Task: estimate the r²SCAN+rVV10 result for SnGe7Se8 [Cm] (+2.4% biaxial strain in the (001) plane).
Answer: largest Se–ligand distance in the first coordination shell 2.775 Å and strain perpendicular to the (001) plane -1.196 %

Q: What does GGA-PBE give for Pb₄S₃Se [Cmmm] ((001)-plane biaxial strain: +3%)?
A: The largest Se–ligand distance in the first coordination shell is 3.145 Å and the strain perpendicular to the (001) plane is -2.117 %.